Calculated properties

According to G0W0 from HSE06 with spin-orbit coupling, SbAs (R-3m) (start: HSE06) has an energy margin of the topological classification (G0W0) of 0.38 eV, an E_inv (G0W0, negative for inverted bands) of -1.96 eV and a lasting inversion energy from one-shot GW of -0.38 eV.
According to G0W0 from HSE06 with spin-orbit coupling, ZnGeSb2 (R3m) (start: HSE06) has an energy margin of the topological classification (G0W0) of 0.03 eV, an E_inv (G0W0, negative for inverted bands) of -0.03 eV and a lasting inversion energy from one-shot GW of -0.03 eV.
At the G0W0 from HSE06 with spin-orbit coupling level, TlBiTe2 (R-3m) (start: HSE06) shows an energy margin of the topological classification (G0W0) of 0.04 eV, an E_inv (G0W0, negative for inverted bands) of 0.04 eV and a lasting inversion energy from one-shot GW of 0.04 eV.
At the G0W0 from HSE06 with spin-orbit coupling level, monoclinic Sr2Mg3HgBi4 (No. 12) (start: HSE06) shows an energy margin of the topological classification (G0W0) of 0.03 eV, an E_inv (G0W0, negative for inverted bands) of -0.03 eV and a lasting inversion energy from one-shot GW of -0.03 eV.
At the G0W0 from HSE06 with spin-orbit coupling level, tetragonal CaPb2SnTe2Se2 (No. 123) (start: HSE06) shows an energy margin of the topological classification (G0W0) of 0.26 eV, an E_inv (G0W0, negative for inverted bands) of -0.55 eV and a lasting inversion energy from one-shot GW of -0.26 eV.
According to G0W0 from HSE06 with spin-orbit coupling, tetragonal TiSb2 (No. 140) (start: HSE06) has an energy margin of the topological classification (G0W0) of 0.00 eV.
At the G0W0 from HSE06 with spin-orbit coupling level, NaLiHgGe (Pnma) (start: HSE06) shows an energy margin of the topological classification (G0W0) of 0.43 eV, an E_inv (G0W0, negative for inverted bands) of 0.43 eV and a lasting inversion energy from one-shot GW of 0.43 eV.
At the G0W0's levels and their symmetry (from r²SCAN, with HSE06's spin-orbit coupling) level, cubic Mg3SnO (No. 221) (start: r²SCAN) shows an energy margin of the topological classification (G0W0) of 0.62 eV and an E_inv (G0W0, negative for inverted bands) of -0.62 eV.
At the G0W0 from HSE06 with spin-orbit coupling level, SnGe (Pnnm) (start: HSE06) shows an energy margin of the topological classification (G0W0) of 0.02 eV, an E_inv (G0W0, negative for inverted bands) of -0.02 eV and a lasting inversion energy from one-shot GW of -0.02 eV.
According to G0W0 from HSE06 with spin-orbit coupling, hexagonal NaHgSb (No. 186) (start: HSE06) has an energy margin of the topological classification (G0W0) of 0.53 eV, an E_inv (G0W0, negative for inverted bands) of -0.53 eV and a lasting inversion energy from one-shot GW of -0.53 eV.
At the G0W0 from HSE06 with spin-orbit coupling level, hexagonal Ge2Sb2Te5 (P-3m1) (start: HSE06) shows an energy margin of the topological classification (G0W0) of 0.19 eV and an E_inv (G0W0, negative for inverted bands) of -0.19 eV.
At the G0W0 from HSE06 with spin-orbit coupling level, HfAuGa (Pnma) (start: HSE06) shows an energy margin of the topological classification (G0W0) of 1.35 eV, an E_inv (G0W0, negative for inverted bands) of -1.35 eV and a lasting inversion energy from one-shot GW of -1.35 eV.
At the G0W0 from HSE06 with spin-orbit coupling level, tetradymite-type Sb2Te2S (start: HSE06) shows an energy margin of the topological classification (G0W0) of 0.16 eV and an E_inv (G0W0, negative for inverted bands) of 0.16 eV.
According to G0W0 from HSE06 with spin-orbit coupling, trigonal AgIn4As3 (No. 164) (start: HSE06) has an energy margin of the topological classification (G0W0) of 0.26 eV, an E_inv (G0W0, negative for inverted bands) of -0.41 eV and a lasting inversion energy from one-shot GW of -0.26 eV.
According to G0W0 from HSE06 with spin-orbit coupling, rhombohedral SrSn2Bi2As2 (No. 166) (start: HSE06) has an energy margin of the topological classification (G0W0) of 0.06 eV, an E_inv (G0W0, negative for inverted bands) of -0.59 eV and a lasting inversion energy from one-shot GW of -0.06 eV.
According to G0W0 from HSE06 with spin-orbit coupling, CdInBiTe (P2/m) (start: HSE06) has an energy margin of the topological classification (G0W0) of 0.63 eV, an E_inv (G0W0, negative for inverted bands) of 0.63 eV and a lasting inversion energy from one-shot GW of 0.63 eV.